* tetragonal ScTiPt2 (No. 139): r²SCAN net magnetization 0.00 Bohr magnetons per atom
* orthorhombic Bi2MoO5 (No. 65): r²SCAN+rVV10 net magnetization 0.00 Bohr magnetons per atom
* hexagonal Zr6SnSi2 (No. 174): r²SCAN net magnetization 0.00 Bohr magnetons per atom
* triclinic PmTaBr8 (No. 2): r²SCAN+rVV10 (remark: 4f moments left out) net magnetization 0.00 Bohr magnetons per atom
* monoclinic YOsO4 (No. 7): HSE net magnetization 0.00 Bohr magnetons per atom
* orthorhombic ScRuSn2 (No. 55): r²SCAN net magnetization 0.00 Bohr magnetons per atom
* GaSnSbSe5 (P21/m): r²SCAN+rVV10 net magnetization 0.00 Bohr magnetons per atom
* monoclinic PtAu2ZrO5 (No. 6): r²SCAN net magnetization 0.01 Bohr magnetons per atom
* monoclinic Mg2HfAs (No. 6): r²SCAN+rVV10 net magnetization 0.00 Bohr magnetons per atom
* trigonal MnScHf2O5N (No. 157): r²SCAN+U (remark: the magnetic order is undecided) net magnetization 0.15 Bohr magnetons per atom
* monoclinic BeB2C2 (No. 6): r²SCAN net magnetization 0.00 Bohr magnetons per atom
* orthorhombic Mg3WN4 (No. 31): r²SCAN net magnetization 0.00 Bohr magnetons per atom
* tetragonal VCrSn (No. 129): r²SCAN net magnetization 0.00 Bohr magnetons per atom
* orthorhombic KLaNiN2 (No. 59): r²SCAN (remark: the magnetic order is undecided) net magnetization 0.00 Bohr magnetons per atom
* monoclinic palladium(II) disulfate (No. 14): vdW-DF-cx net magnetization 0.00 Bohr magnetons per atom
* BiGaO3 (Pm): r²SCAN net magnetization 0.00 Bohr magnetons per atom
* tetragonal LiZr8CoPd8Pb8 (No. 111): r²SCAN net magnetization 0.00 Bohr magnetons per atom
* trigonal DyYbHf (No. 149): r²SCAN (remark: 4f moments left out; the magnetic order is undecided) net magnetization 0.00 Bohr magnetons per atom
* orthorhombic Mn5Al2Si3 (No. 47): r²SCAN net magnetization 0.00 Bohr magnetons per atom
* Ag4MnO3S (Pm): r²SCAN+rVV10 net magnetization 0.00 Bohr magnetons per atom
* tetragonal CsAg2F6 (No. 97): r²SCAN net magnetization 0.00 Bohr magnetons per atom
* In3Mo4N8 (Pmma): r²SCAN net magnetization 0.00 Bohr magnetons per atom
* trigonal SnS3 (No. 147): r²SCAN+rVV10 net magnetization 0.00 Bohr magnetons per atom
* orthorhombic LaFe2CAs (No. 63): r²SCAN net magnetization 0.00 Bohr magnetons per atom